Computed values

formula & space group & case & method & result \\
\hline
BaRuAs & P4/nmm & +1% biaxial strain in the (001) plane & r2SCAN & density of states N(E) averaged over approximately E$_{F}$ ± 0.2 eV 0.596 states/eV per atom; strain energy 2.218 meV/atom; average in-plane normal stress (+ tensile, − compressive) 1.226 GPa \\
LiKO & P4/nmm, tetragonal & - & AFQMC & cohesive energy of the solid 3.334 eV per atom \\